First-principles data

Calculations on Ag1 Hg1 Rb1 Se2 (I-4m2) (on the lattice of RbAgHgTe2) with GGA-PBEsol yield a computed band gap of 0.00 eV.
Calculations on CuGeF6 (P-1) with HSE yield a computed band gap of 4.49 eV.